Formula & Symmetry & Functional & Result \\
\hline
Al2NiMo & Fm-3m, no. 225 & PBE & theoretical density 6.300 g/cm3; nearest-neighbor distance averaged over all atoms 2.614 Å; cell length a 6.036 Å; avg. NN distance at the Mo site (8 neighbors) 2.614 Å \\
YLaSi2O7 & C2 & PBEsol & theoretical density 4.382 g/cm3; nearest-neighbor distance averaged over all atoms 1.758 Å; cell length a 7.067 Å; unit cell dimension b 9.135 Å; c-axis length 4.734 Å; β (conventional cell) 100.9 degrees \\
Zr4Al2CN & P-3m1 & PBE & theoretical density 5.449 g/cm3; nearest-neighbor distance averaged over all atoms 2.463 Å; cell length a 3.293 Å; c-axis length 14.44 Å; avg. NN distance at the Zr site (3 neighbors) 2.282 Å \\
RhPd & P4/mmm & PBEsol & theoretical density 12.32 g/cm3; nearest-neighbor distance averaged over all atoms 2.708 Å; cell length a 2.722 Å; c-axis length 3.810 Å; avg. NN distance at the Rh site (12 neighbors) 2.712 Å \\